Calculated properties

formula  space group  system  theory  remark  result
β-Si3N4  -  rhodium-for-silicon substitution, net spin 0 μB at charge -3 and 1 μB at charge -4  DD-r2SCAN  one charge is never the lowest (negative U); the spin is unsure; an unsure charge correction; such values missed their lab check  vertical emission energy for radiative capture of an electron by the defect in charge state -3 0.79 eV; vertical absorption energy for exciting an electron from the defect at charge -4 to the conduction band 2.93 eV; Eem for hole capture at q = -4 (vertical, if radiative) 4.02 eV; vertical hole photoionization energy of the defect in charge state -3 6.16 eV
diamond cubic Si  Fd-3m  S migration by the interstitial mechanism, path: the lowest for long-range travel, charge 0  HSE06  the same calculation in r2SCAN missed its lab check  pressure derivative of the migration barrier, dE_m/dP -0.7 Å³; biaxial strain sensitivity of the activation energy for migration, (001) plane, tension positive, signed minimum over orientations -97 meV/%; biaxial strain sensitivity of the activation energy for migration, (001) plane, tension positive, signed maximum over orientations 210 meV/%; smallest signed change in migration barrier per unit tensile strain over all orientations, uniaxial stress along [110] -49 meV/%; maximum strain derivative of the migration barrier over orientations, uniaxial stress along [110] (tensile strain positive) 133 meV/%
(2×2)-O_fcc/Ir(111) at θ_O = 0.25  -  Ga atom (in CH3Ga; bonded to C, and to 3 Ir of the surface) of reacted GaMe3 (split into CH3Ga (on Ir) and 2 × CH3 (on Ir)), coverage 0.98 per nm²  r2SCAN ΔSCF on r2SCAN+rVV10 geometries  its lab check passed, but had no case like this; its calibration, in a metal, may not carry over; other products may be lower  gallium 2p3/2 electron binding energy below the Fermi level after calibration against a single experimental peak 1116.42 eV
amorphous sp² network of BN  -  reaction B-N + NH3 → B-NH2 + H-N of one molecule with one B-N bond, at one 1.51 Å bond picked for a low transition state and for a low product, with the attacked B bonded to 3 N, and the leaving N to 3 B at angles of 105° and 135° to the bond  transition-state theory on r2SCAN+rVV10  not checked against measurements; the glass is a bond-switching model; the highest of 2 saddles; no tunnelling or back reaction  log10 of the rate in s⁻¹, normalized per bond, at the equilibrium gas loading for 1 bar and 400 °C 8.6; log10 of the rate in s⁻¹, normalized per bond, at the equilibrium gas loading for 1 bar and 900 °C 7.0
wurtzite ZnO  -  cadmium-for-zinc substitution, neutral  PBEsol (partly with r2SCAN force constants) + T-matrix  not checked against measurements  phonon-scattering resonance frequency f_res 2.0 THz
zinc-blende Ge0.5Si0.5  #216  tantalum-for-germanium substitution, ordered model, charge -1, 2 unpaired electrons  HSE06  from a small supercell, whose images affect the defect strongly  distance between Ta and its 4 nearest Si neighbours 2.48 Å; force constant k of the Ta–Si stretch (4 nearest Si atoms) 10.3 eV/Å²
single gas-phase pair of neutral Cl and Tl atoms  -  lowest electronic state found, head-on collision, by centre-of-mass energy  scalar-relativistic LDA  not checked against measurements  classical turning point at 300 eV 0.855 Å; classical turning point at 1000 eV 0.618 Å; classical turning point at 3000 eV 0.4326 Å
vacuum-separated ZrO2 (101) slab containing 6 cation planes and constructed from the tetragonal structure (space group P42/nmc)  -  indexed on a 3.6 × 3.6 × 5.2 Å cell, bare, doped with 2 Y for Zr and 1 O vacancy per 45 Å² cell, dopants in the middle layers  one-shot HSE06 on r2SCAN+rVV10 orbitals and geometries  not checked against measurements; the doped film is only metastable; the k-mesh can miss a band edge  ionisation energy on the higher-vacuum-level side 7.88 eV; IP (surface with the lower vacuum level) 7.83 eV; EEA on the high-vacuum-level side of the film 2.41 eV; electron affinity (EA) on the lower-vacuum-level side 2.35 eV; theoretical energy gap (counting any surface states) 5.47 eV
surface reaction CH2C* + O* ⟶ CHC* + OH* on the Ru(10-11) slab  -  -  harmonic transition-state theory on rev-vdW-DF2  this method missed its lab check on barriers  log10(kf/s⁻¹) at 200 °C, per site at unit coverages 0.7; log10(kf/s⁻¹) at 300 °C, per site at unit coverages 2.9; log10(kf/s⁻¹) at 400 °C, per site at unit coverages 4.4; log10 of the reverse reaction rate per site in s⁻¹ at unit coverages and 300 °C 4.9
non-crystalline In–Ga–Zn oxide with [In]:[Ga]:[Zn] = 5:1:6  -  Zn atom (neighbours O at 1.92, 1.94 and 1.99 Å; H at 1.79 Å; nearest metal Ga at 3.06 Å; 1.79 Å from the defect) at interstitial H (charge 0; as H on metal; nearest metals Zn at 1.7 Å, Zn at 1.8 Å, Ga at 2.9 Å, In at 3.0 Å and Zn at 3.1 Å)  r2SCAN  a learned potential made the glass; the structure isn't a minimum in HSE06; this form is never the stable one in HSE06  s-projected atomic spin population (PAW sphere) -0.009 electrons; np↑ − np↓ within the atomic PAW sphere 0.008 electrons; local d spin magnetization in the PAW sphere 0.050 electrons
non-crystalline In–Ga–Zn oxide with [In]:[Ga]:[Zn] = 2:1:1  -  O atom (bonded to 1 In and 2 Ga at 1.80 to 2.60 Å), defect-free, quenched sample 2  HSE06 on r2SCAN geometries  such values missed their lab check; a learned potential made the glass  ¹⁷O quadrupolar coupling constant C_Q -5.66 MHz
bare RuAl (110) substrate  -  B atom (bonded to 3 H, and to 2 Ru and Al of the surface) of intact adsorbed BH3, coverage 1.00 per nm²  r2SCAN ΔSCF on r2SCAN+rVV10 geometries  not checked against measurements; partly dissociated, with a bond stretched by over 18%  shift in B 1s core ionisation energy (binding energy plus adsorbate-free surface work function) relative to boron attached to 3 H in BH3 gas -4.25 eV; initial-state B 1s CLS vs B bonded to 3 H in BH3(g), after adding Φ of the adsorbate-free surface 0.74 eV; B 1s binding-energy shift due to final-state effects, relative to boron bonded to 3 hydrogen atoms in gaseous BH3, after adding the work function of the surface without adsorbates -4.99 eV